Calculated properties

[PBEsol] B at the Σ5 (310)[001] symmetric tilt grain boundary of Ir (fcc), solute coverage of 1.07 nm⁻² (remark: the same calculation in r2SCAN missed its lab check): segregation energy from its most stable site in bulk Ir (negative if bound) (most stable site) = -1.95 eV